When a 5-atom Ta cluster on Si(111), with one CH3 on each top Si atom is calculated with r2SCAN+rVV10 (remark: this method missed its lab check; reactions weren't searched for, so a lower one may exist), the energy of the surface-bond-breaking configuration relative to the lowest-energy intact configuration is -2.56 eV.
We ran r2SCAN+rVV10 on a 5-atom W cluster on TiN(111), with a full layer of F in the places of the next N (remark: an idealized termination; this method missed its lab check; reactions weren't searched for, so a lower one may exist) and found that its energy of the surface-bond-breaking configuration relative to the lowest-energy intact configuration is -6.72 eV.
We ran r2SCAN+rVV10 on Ir_5 cluster on α-cristobalite SiO2(101) functionalized with Cl at 4.9 per nm² (remark: this method missed its lab check; reactions weren't searched for, so a lower one may exist) and found that its energy of the surface-bond-breaking configuration relative to the lowest-energy intact configuration is -3.26 eV.
We ran r2SCAN+rVV10 on Pt_6/(2×2)-O/Ru(0001) (θ_O = 0.25 ML, O at hcp sites) (remark: the slab's magnetism may be an artefact; this method missed its lab check; reactions weren't searched for, so a lower one may exist) and found that its energy of the surface-bond-breaking configuration relative to the lowest-energy intact configuration is -0.59 eV.
When cluster of 6 Mo atoms on Cu(111) is calculated with r2SCAN+rVV10 (remark: this method missed its lab check; reactions weren't searched for, so a lower one may exist), the energy of the surface-bond-breaking configuration relative to the lowest-energy intact configuration is -0.50 eV.
When Mo_3 on θ-TaN(0001) terminated by 1 ML NH at the next N sites is calculated with GGA-PBEsol (remark: an idealized termination; the same calculation in r2SCAN+rVV10 missed its lab check; reactions weren't searched for, so a lower one may exist), the energy of the surface-bond-breaking configuration relative to the lowest-energy intact configuration is -1.34 eV.
We ran r2SCAN+rVV10 on a 6-atom Ti cluster on monolayer MoS2 (remark: this method missed its lab check; reactions weren't searched for, so a lower one may exist) and found that its energy of the surface-bond-breaking configuration relative to the lowest-energy intact configuration is -4.46 eV.
When a 5-atom Ru cluster on β-Si3N4(10-10) with 4.5 NH2 and 4.5 NH per nm² is calculated with r2SCAN+rVV10 (remark: this method missed its lab check; reactions weren't searched for, so a lower one may exist), the energy of the surface-bond-breaking configuration relative to the lowest-energy intact configuration is -0.90 eV.
When cluster of 6 Ti atoms on Al(111) is calculated with r2SCAN+rVV10 (remark: this method missed its lab check; reactions weren't searched for, so a lower one may exist), the energy of the surface-bond-breaking configuration relative to the lowest-energy intact configuration is -3.13 eV.